DFT results

formula	system	method	remark	result
TiN(100) (clean surface)	reaction [C6H5O3P]H* + MoCl5 → [C6H5O3P]MoCl4* + HCl at a full inhibitor layer of phenylphosphonic acid (bound by PhPO3H2 → PC6H6O3* + ½ H2; 4.5 per nm²), lateral cell area: 1.78 nm²	optB88-vdW//r²SCAN+rVV10	not checked against measurements; from a constrained structure, not a true saddle; the adsorbed precursor is ionized, so this holds only at about one per cell	activation barrier from the adsorbed state 3.56 eV
amorphous HfO2 with 6.7 OH per nm²	reaction Si2H6 → SiH3* + SiH3*, 1.19 nm² cell	ωB97M-V//r²SCAN+rVV10	r2SCAN+rVV10 missed its lab check on barriers; one patch of a glass that a learned potential made; other bonds change too	activation barrier from the adsorbed state 0.88 eV; ETS relative to the separated reactants 0.21 eV